{"formula": "monoclinic zirconium dioxide", "sg": "P2_1/c, monoclinic", "case": "Y–Cl complex (Y_Zr–Cl_O), charge +1, spin 1/2, on the O site with 3 Zr at a mean 2.09 Å, about C1 symmetry, nucleus: O with 3 Zr at 2.21 to 2.30 Å and 1 Cl at 2.37 Å, with the most spin", "xc": "DFT-HSE06", "remark": "this charge is never the stable one", "net p-electron spin within the atom's projector augmented-wave sphere [electrons]": 0.637}
{"formula": "monoclinic hafnia", "sg": "P2_1/c, monoclinic", "case": "Si–Nb complex (Si_Hf–Nb_Hf), charge -1, C1 symmetry, atom: the defect's Si, with 5 O as neighbours", "xc": "PBEsol at r²SCAN's lattice", "Einstein frequency along the stiffest axis (all other atoms fixed) [cm⁻¹]": 508}
{"formula": "Ni2Al3", "sg": "P-3m1", "case": "dissolved Ta, rich limits set by the pure elements or spontaneous vacancies, ignoring other compounds", "xc": "DFT-r2SCAN", "remark": "this method missed its lab check", "activation energy for Al-vacancy-mediated diffusion at equilibrium under Ni-rich conditions, referenced to the most stable site [eV]": 2.79, "equilibrium activation energy Q for diffusion via Al vacancies in the Al-rich limit, measured from its lowest-energy site [eV]": 3.86}
{"formula": "the reaction N2H4* → 2 NH2* on Mo(321) precovered with 10.8 F per nm²", "case": "1.11 nm² cell", "xc": "harmonic transition-state theory on RPBE//rev-vdW-DF2", "log10 of the site-normalized backward rate constant in s⁻¹ at unit coverages, 300 °C": -8.2}
{"formula": "amorphous In-Ga-Zn-O (In:Ga:Zn = 2:1:2)", "case": "Ga atom (bonded to 4 O at 1.80 to 1.89 Å) (the 2nd highest in coupling of 3 such), no defects, quench #6", "xc": "r²SCAN with semicore states", "remark": "such values missed their lab check; a learned potential made the glass; the sign means little, as η is near 1", "nuclear quadrupole coupling constant C_Q of ⁷¹Ga [MHz]": 16.7}
{"formula": "Pd vacancy at the Si-terminated PdSi(011) surface (MnP structure)", "case": "lowest-energy termination, no surface reconstruction", "xc": "PBEsol + transition-state theory with r²SCAN vibrations", "remark": "the same calculation in r2SCAN missed its lab check on pure metals' adatoms; its lowest form is Si vacancy plus Si on Pd's site; a lower path may exist; this ideal face wouldn't be stable in equilibrium", "decimal logarithm of the defect diffusivity in cm²/s for surface migration along [100] at 300 °C": -10.7, "base-10 logarithm of the surface mass-transport coefficient δD in cm³ s⁻¹ in the [100] direction at 100 °C, stoichiometric material": -29.4, "base-10 logarithm of the surface mass-transport coefficient δD in cm³ s⁻¹ in the [100] direction at 300 °C, stoichiometric material": -22.1, "base-10 logarithm of the surface mass-transport coefficient δD in cm³ s⁻¹ in the [100] direction at 400 °C, stoichiometric material": -20.1}
{"formula": "amorphous In-Ga-Zn-O (In:Ga:Zn = 1:2:1)", "case": "Zn atom (bonded to 4 O and 1 H; to 4 O without the defect; 1.99 Å from the defect) at an O vacancy holding one H (charge +1; as H on metal; the missing O was bonded to 2 Ga and 1 Zn; nearest metals Ga at 1.7 Å, Zn at 2.2 Å, Ga at 2.9 Å, Ga at 3.0 Å and Zn at 3.3 Å)", "xc": "HSE06 on r²SCAN geometries", "remark": "such values missed their lab check; a learned potential made the glass; includes a lasting rearrangement of the glass", "⁶⁷Zn C_Q [MHz]": -27.1}
{"formula": "wurtzite AlN", "sg": "P63mc", "case": "Zn on Al's site next to Zr on Al's site, charge +1, spin 1/2, about Cs symmetry, nucleus: Al with 4 N at 1.87 to 1.90 Å, 1.9 Å from the atom with the most spin", "xc": "r²SCAN on HSE06 geometries", "remark": "the isotropic part lacks core polarization", "isotropic ²⁷Al HFCC [MHz]": -21.8, "b(²⁷Al) = (A∥ − A_iso)/2 [MHz]": 0.78}